(11-20) hexagonal SrHOBr surface in P6_3mc, 10.4 Å thick layer | GGA-PBEsol | E_vac − E_VBM: 6.03 eV
In6P2As3Sb in P2/m, (110) surface, 3.4 Å film | DFT-LDA | E_vac − E_VBM: 4.77 eV
(010) orthorhombic AgAuCa4N2 surface in Amm2, 7.0 Å thick layer | GGA-PBEsol | E_vac − E_VBM: 3.22 eV
tetragonal antiperovskite Li2HOCl, 2D slab, 1L | rVV10 (remark: doubtful) | E_vac − E_VBM: 8.58 eV
orthorhombic NaSnBr3 (sodium tin tribromide) in Cmc2_1, 2D slab, 2-layer | DFT-LDA | E_vac − E_VBM: 6.53 eV
InGaTe2 in P-3m1, sheet, 2 layers | DFT-LDA | E_vac − E_VBM: 5.22 eV
(010) monoclinic Sn2PbCs2Te4 surface in C2/m, 6.6 Å thick layer | HSE06 hybrid DFT | E_vac − E_VBM: 4.41 eV
BeZn3Te4 in I-42m, (100) surface, 6.0 Å film | r2SCAN meta-GGA | E_vac − E_VBM: 5.43 eV
Rb2LiVS4 in Fddd, (010) surface, 6.5 Å film | DFT-LDA | E_vac − E_VBM: 4.91 eV
SrGe2I6, neutral Ge_I center (next to 1 Ge and 2 Sr) in a sheet, simulation box of 27 atoms | r2SCAN meta-GGA | E_vac − E_VBM: 5.49 eV
ScInSe2 in R-3m, (11-20) surface, 7.7 Å film | GGA-PBEsol | E_vac − E_VBM: 4.40 eV
ZnCd2Se3, (110)-oriented slab, film thickness ca. 8 Å, Miller–Bravais indices {21-30} in the underlying hexagonal lattice | DFT-LDA | E_vac − E_VBM: 6.04 eV
CuGeO3 (copper metagermanate), Li_Cu center in a sheet, 1/6 substitution | r2SCAN+rVV10 | E_vac − E_VBM: 7.00 eV
AgCd2GaO4 in I-42m, (100) surface, 10.2 Å film | r2SCAN meta-GGA | E_vac − E_VBM: 6.74 eV
monoclinic SnGeSb4Te8 in Pm, 2D slab, 1L | SCAN+rVV10 (remark: doubtful) | E_vac − E_VBM: 5.31 eV
monoclinic KCN (potassium cyanide) in Cc, (010) slab, 10.9 Å thick layer | HSE12 | E_vac − E_VBM: 7.39 eV
(110) monoclinic Tl5Br4I surface in C2/m, 8.9 Å thick layer | r2SCAN meta-GGA | E_vac − E_VBM: 5.64 eV
SnBiSbTe4, sheet | GGA-PBEsol | E_vac − E_VBM: 4.96 eV
Lu2O2Se in P-3m1, (11-20) surface, 7.4 Å film | PBEsol+D3 | E_vac − E_VBM: 4.28 eV
(110) orthorhombic TaRb3Se2Po2 surface in Fmm2, 12.7 Å thick layer | SCAN+rVV10 | E_vac − E_VBM: 5.00 eV
(010) monoclinic Ba2GeO2Te2 surface in P2_1/m, 6.4 Å thick layer | r2SCAN meta-GGA | E_vac − E_VBM: 5.21 eV
(110) cubic ZrNH surface in F-43m, 7.0 Å thick layer | HSE06 hybrid DFT | E_vac − E_VBM: 4.85 eV
(11-20) corundum-type vanadium trioxide surface in R-3c, 9.5 Å thick layer | HSE06 hybrid DFT | E_vac − E_VBM: 4.88 eV
(100) orthorhombic MgBa2P2 surface in Cmc2_1, 6.6 Å thick layer | GGA-PBEsol | E_vac − E_VBM: 3.14 eV